Calculated properties

Compound & Space group & System & Functional & Remark & Result \\
\hline
In3Te4 & #166 & Cl_Te defect (3-fold site), 1 out of 16 & r²SCAN+D3(BJ) & doubtful & DOS within ~0.4 eV of EF 0.232 states/eV per atom \\
MnRbCs2O4 & #44 & - & GAM & - & maximum spin magnetic moment on a single atom 1.803 μB \\